First-principles data

4H-SiC (space group P63mc), B on Si's site next to Sc on Si's site, 4H polytype, charge 0, on the Si site with 4 C at 1.88 to 1.89 Å by DFT (r2SCAN) (remark: such values missed their lab check) → C 1s EB(defective) − EB(pristine) in the initial-state picture for an atom 1.4 Å from the defect centre 1.75 eV, C 1s EB(defective) − EB(pristine) in the initial-state picture for an atom 2.2 Å from the defect centre 0.09 eV, C 1s EB(defective) − EB(pristine) in the initial-state picture for an atom 2.3 Å from the defect centre -0.01 eV, C 1s ΔBE (initial state, defective minus perfect crystal, 2-atom average at 2.6 Å from the defect center) -0.82 eV, Si 2p EB(defective) − EB(pristine) in the initial-state picture for an atom 2.6 Å from the defect centre -0.20 eV, initial-state Si 2p BE shift vs. pristine bulk (one atom at 2.7 Å from the defect center, lower-valued of 2 distinct environments there) -0.23 eV